- Al4Co [C2/m]: PBEsol mean atomic volume 14.6 Å³ per atom
- monoclinic WMo3Se6Te2 [Cm], P_Se (site 6 of 6), 1 in every 12 substituted: LDA (remark: doubtful: it includes the strain energy of another functional's geometry) energy of substitution 1.08 eV
- AuCu6In2 [C2/m]: r²SCAN mean atomic volume 14.3 Å³ per atom
- hexagonal MnFe2Ni [P-6m2], (11-20) surface, thickness t = 3.7 Å: r²SCAN (remark: doubtful) E_vac − EF 3.79 eV
- tetragonal TaP [I41md], neutral C_i, 36-site supercell: r2SCAN+D3(BJ) calculated HOMO-LUMO gap 0.000 eV
- tetragonal CsMg2Zn2As3 [P-4m2], neutral V_As (4-fold site), 32-site supercell: LDA (remark: doubtful) net magnetic moment of the simulation cell (spin only) 0.332 μ_B, highest spin moment of any atom 0.086 μ_B
- monoclinic La3Ga2Ge4 [C2/m]: r²SCAN DOS within ~0.2 eV of EF 0.387 states/eV per atom
- WCo5Al4 [P4/mmm], (110) surface, 5.9 Å film: HSE06 E_vac − EF 4.65 eV
- Ba2YS3, film, in (010) orientation,, approximately 13 Å thick, indexed in the ordered unit cell, with Te on the outermost S sites: PBEsol E_vac − EF 3.42 eV
- HfTe [I41md]: PET-OMat-S (machine-learned potential) mean atomic volume 23.6 Å³ per atom
- triclinic CsTiSeS2 [P-1], (110) surface, thickness t = 10.3 Å: HSEsol E_vac − E_CBM 3.42 eV
- cubic TiRhCoSn [F-43m], (110) surface, thickness t = 6.5 Å: GAM (remark: not the ground state; doubtful) E_vac − EF 4.14 eV
- tetragonal HfNbSn [I4/mmm], (001) surface, thickness t = 15.2 Å: r2SCAN+SOC (remark: doubtful: it includes the strain energy of another functional's geometry) surface energy 1.20 J/m²
- tetragonal Rh5CoAl4 [P4/mmm], (110) surface, thickness t = 4.2 Å: N12 net magnetic moment μ 0.25 μB per atom
- Mn2Ga2Sn [P-3m1]: PET-OMat-S (machine-learned potential) mean atomic volume 17.0 Å³ per atom
- orthorhombic Ti2NbB4 [Immm], (100) surface, thickness t = 7.6 Å: HSE12+SOC DOS within ~0.2 eV of EF 0.322 states/eV per atom
- orthorhombic Ba4CuPt7 [C2221], middle dopant pair: r2SCAN+SOC DOS within ~0.4 eV of EF 0.441 states/eV per atom
- Sc3Pt2 [P-3m1], (10-10) surface, 11.8 Å film: SevenNet-l3i5 (machine-learned potential) surface energy 1.18 J/m²
- trigonal CoCuSnBi [P3m1], (11-20) surface, thickness t = 4.1 Å: HSE12 (remark: doubtful) DOS within ~0.2 eV of EF 0.297 states/eV per atom
- Mg3La4Y [P4/mmm]: r2SCAN+SOC DOS within ~0.2 eV of EF 1.187 states/eV per atom
- tetragonal Sc2WRh9 [P4/mmm], Nb_W, 1 in every 4 substituted: r2SCAN+SOC DOS within ~0.4 eV of EF 0.829 states/eV per atom
- tetragonal RuIn3 [P42/mnm], (100) surface, thickness t = 14.0 Å: vdW-DF2 (remark: doubtful: it includes the strain energy of another functional's geometry) surface energy 0.97 J/m²
- hexagonal MoNi3 [P63/mmc]: MS-PBEl DOS within ~0.4 eV of EF 1.027 states/eV per atom
- AlB2PAs2 [Imm2]: HSE06 mean atomic volume 15.7 Å³ per atom
- SiS, neutral V_Si in a sheet, 48-site supercell: HSEsol calculated largest energy gap near the Fermi level 1.067 eV, calculated HOMO-LUMO gap 1.067 eV
- trigonal Ta2NbC3 [P-3m1]: HSE06 (remark: doubtful: it includes the strain energy of another functional's geometry) E_f -0.72 eV atom⁻¹
- orthorhombic MgCu2O4 [Imma], neutral V_Cu (4-fold site), 28-site supercell: r²SCAN highest spin moment of any atom 0.702 μ_B
- hexagonal HfTiPd4Al2 [P-6m2], Si_Al, 1 in every 8 substituted: PBEsol DOS within ~0.4 eV of EF 0.573 states/eV per atom
- Sc2Sb2Se3S3 [Pm]: BEEF-vdW E_f -1.05 eV atom⁻¹
- rhombohedral Ti3Nb3Pt2 [R32]: LDA (remark: doubtful: it includes the strain energy of another functional's geometry) E_f -0.58 eV atom⁻¹
- Ga7Al3 [P-1]: LDA DOS within ~0.4 eV of EF 0.392 states/eV per atom
- cubic Sc3ZrO [Pm-3m], neutral V_O, relative to the pure elements, supercell of 35 atoms: HSE06 (remark: doubtful: it includes the strain energy of another functional's geometry) formation energy 5.11 eV